Calculations on a Mg_B-Be_B pair in cubic boron nitride (spin-1/2 center with charge -1, near-Cs symmetry) with HSE06 yield a total net spin on boron atoms of -0.01 electrons, a total net spin on beryllium atoms of 0.00 electrons, a total net spin on magnesium atoms of 0.03 electrons and a total net spin on nitrogen atoms of 0.98 electrons.